Simulation summary

With PBE+D3(BJ), we obtain for a two-dimensional crystal of monoclinic MoZrSe2Te2 in Cm (2 layers) an electronic density of states near the Fermi level (within about 0.2 eV) of 0.479 states/eV per atom. With DFT-HSE06, we obtain for the (010) orthorhombic SnGeSi4 surface in Imm2 (4.0 Å film, hydrogen-capped) an E_vac − E_CBM of 2.9 eV. Calculations on rhombohedral NbTaLiNaO6 in R3 with DFT-PBEsol yield a cell volume per atom of 11 A^3/atom. Calculations on rhombohedral TiZrN2 in R-3m with optB88-vdW yield an electronic density of states near the Fermi level (within about 0.2 eV) of 0.408 states/eV per atom. With DFT-PBE, we obtain for a Mo atom occupying a Re lattice site (Mo_Re) in hexagonal Ru3Re in P6_3/mmc (1 in 6) an electronic density of states near the Fermi level (within about 0.4 eV) of 0.747 states/eV per atom. In the lab, bulk AlN (wurtzite, P63mc) shows a band gap of 6.23 eV. Calculations on the (001) rocksalt AlN surface (6.1 Å film) with rVV10 yield a computed band gap of 2.8 eV. As measured, ZnTe (cubic, F-43m) has an electron affinity of 3.5 eV. Calculations on the (10-10) wurtzite ZnTe surface in P6_3mc (7.4 Å film) with HSE06@PBE yield an E_vac − E_CBM of 3.0 eV. Calculations on Co substituting for Ni in NiFeSb in R3m (1 in 8) with DFT-r2SCAN yield a substitution energy E_sub of 0.2 eV.